{"formula": "Sc2Pt5Zn", "sg": "Pbam, no. 55", "case": "(100) slab, 8.3 Å thin film", "xc": "GGA-PBEsol", "density of states within about 0.2 eV of the Fermi level [states/eV per atom]": 0.388}
{"formula": "Hf2Zr2C2SO", "sg": "P2/m, no. 10", "xc": "LDA", "remark": "doubtful: it includes the strain energy of another functional's geometry", "energy of mixing from Zr4C2SO and Hf4C2SO in the R-3m structure [meV/atom]": 2.880}
{"formula": "alpha-yttrium sulfofluoride", "sg": "P4/nmm, no. 129", "xc": "LDA", "calculated widest gap near the Fermi level [eV]": 1.145, "calculated gap between filled and empty levels [eV]": 1.145}
{"formula": "Sr4HfO6", "sg": "R-3c, no. 167", "case": "neutral missing Hf atom (v_Hf), calculated in a cell of 44 atoms", "xc": "r²SCAN", "calculated widest gap near the Fermi level [eV]": 3.842, "calculated gap between filled and empty levels [eV]": 0.094}